| formula | space group | system | theory | remark | result |
|---|---|---|---|---|---|
| Cu(111) (clean surface) | - | O atom (bonded to C and Ge) of intact adsorbed Ge(OMe)4, adsorbate coverage of 1.14 per nm² | r2SCAN+rVV10 | at best metastable, as a reacted form is lower | O-C bond distance 1.42 Å; O-Ge bond distance 1.79 Å; vertical offset Δz from the highest non-H atom of the pre-adsorption surface 3.9 Å |
| Al$_3$Pt$_2$ | P-3m1 | freestanding (10-10) thin film (t = 0.44 nm), 4 atomic planes, both outermost planes Al, [0001] transport at 300 K | DFT-r2SCAN | not checked against measurements; very sensitive to the Fermi level | G$_{ball}$/W (ΔE$_F$ = -0.2 eV) 0.657 G₀/nm; G$_{ball}$/W (ΔE$_F$ = -0.1 eV) 0.453 G₀/nm; G$_{ball}$/W (ΔE$_F$ = +0.1 eV) 0.849 G₀/nm; G$_{ball}$/W (ΔE$_F$ = +0.2 eV) 0.823 G₀/nm |
| hydroxylated rutile SnO$_2$(110) slab, 4.7 terminal OH and 4.7 μ-OH per nm² | - | O atom (in C2H3O2; bonded to C, and to Sn of the surface) of the adsorbed product of the step OH* + AcOH → OAc* + H2O, adsorbate coverage of 0.78 per nm² | r2SCAN ΔSCF on r2SCAN+rVV10 geometries | not checked against measurements; the product may have lower forms | O 1s core-level shift (CLS) from the line of O bound to C in gas-phase AcOH -1.00 eV; O 1s CLS in the initial-state approximation, relative to O bonded to C in isolated AcOH molecules 0.92 eV; O 1s BE shift due to final-state effects, referenced to O bound to C in AcOH vapor -1.92 eV |
| rutile TiO$_2$ | - | Rh atom occupying a Ti lattice site, total spin moment of 1 μB in the 0 charge state and 0 μB in the -1 charge state | HSE06 + one-dimensional multiphonon theory | depends on the cell's size; the host also self-traps holes; other routes probably dominate; such values missed their lab check badly, and real capture can be far faster | hole capture cross section by direct multiphonon emission at 300 K for the defect in charge state -1 2.2e-15 cm²; hole capture cross section by direct multiphonon emission at 150 K for the defect in charge state -1 2.3e-15 cm²; hole capture cross section by direct multiphonon emission at 450 K for the defect in charge state -1 2.6e-15 cm²; direct multiphonon rate coefficient for hole capture at T = 300 K into the defect with initial charge q = -1 1.6e-08 cm³/s; E$_a$ of the hole-capture cross-section σ$_p$(T) around 300 K (initial charge state q = -1) 0.01 eV |
| GaN(0001) with θ(Cl) = 3/4 ML, 1 ML being one per top Ga | - | one impact of a neutral 35 eV Ar atom, incidence angle 0° from the normal, aiming point displaced 0.1 Å from the centre of the widest gap between the outermost atoms, closest approach of the incident line 0.89 Å to Ga 0.1 Å down and 0.96 Å to N 0.7 Å down from the top, substrate temperature 0 K | r2SCAN molecular dynamics | not checked against measurements; a longer run might end differently; one trajectory, not a mean | count of broken slab bonds among the remaining atoms after relaxation 4; number of bonds created between the surviving slab atoms after relaxation 4 |
| reaction Ru(Me-amd)2(CO)2* → Ru(Me-amd)2(CO)* + CO* on Al-terminated RuAl(100) precovered with 4.3 C2H5 per nm² | - | 1.61 nm² cell, Me-amd: N,N'-dimethylacetamidinate | RPBE//rev-vdW-DF2 | - | E$_a$,app (from the gas-phase reactant) 5.47 eV |
| reactant complex of the gas-phase addition Mo((CH3)3CN)2Cl2 + N2H4 → Mo((CH3)3CNH)((CH3)3CN)(NH2NH)Cl2 | - | calculated as a singlet | PW6B95-D3(BJ)//ωB97X-D3(BJ) | not checked against measurements | ΔH(298 K) relative to separated reactants -73.5 kJ/mol |
| β-Si$_3$N$_4$(0001) covered with NH$_2$ (6.0 nm⁻²) and NH (6.0 nm⁻²) | - | band of the rock of NH2 bonded to two Si (one mode per cell) at the reacting site after the step N-H* + MoCl5 → N-MoCl4* + HCl, supercell cross-section 1.5 nm² | r2SCAN+rVV10 | not checked against measurements; other bonds also changed, which the equation doesn't show; the product may have lower forms; less sure, as it couples to atoms that were held | integrated IR absorption intensity per cell, polarised along the surface normal 6.2 km/mol |
| LiNbO3-type TaLiO$_3$ | - | Ce atom occupying a Ta lattice site | DFT-r2SCAN | - | unpaired electron number in the q = +3 state 0.0; unpaired electron number in the q = +1 state 0.0; unpaired electron number in the q = -1 state 0.0; unpaired electron number in the q = -2 state 1; Ce local moment for q = -2 (PAW sphere) 0.83 Bohr magnetons |
| clean GaAs(110) surface | - | C atom (bonded to H and 2 C; C-C 1.38 to 1.43 Å) of intact adsorbed Pt(MeCp)Me3, adsorbate coverage of 0.74 per nm² | HSE06 ΔSCF on r2SCAN+rVV10 geometries | its lab check passed, but had no case like this; partly dissociated, with a bond stretched by over 18% | C 1s binding energy (referenced to the vacuum level of the adsorbate-free surface, calibrated to one measured line) 289.12 eV |
| diamond cubic Si | - | substitutional In impurity neighboring a substitutional Se impurity, total spin moment of 0 μB in the +1 charge state and 1 μB in the 0 charge state | HISS | from an extrapolated curve; such barriers missed their lab check, and real ones can be far lower | classical electron capture barrier at charge +1 from the configuration coordinate diagram 0.15 eV |
| 4H-SiC(0001), with one H on each top Si atom, after replacing 12.2 H per nm² by I | - | 0.98 nm² cell | r2SCAN+rVV10 | a rebuilt layer, which a real surface needn't reach; on the hexagonally stacked one of this polytype's two terraces | mean net atomic charge (Bader) before modification, surface C that gains 1 added I neighbors -2.89 e; mean net atomic charge (Bader) after modification, surface C with 1 added I neighbours -2.25 e; mean C–Si back-bond length before modification, for back bonds that stay intact, surface C bonded to 1 of the added I 1.883 Å; post-modification average C–Si back-bond distance (unbroken bonds) at surface C sites with 1 added I 1.896 Å |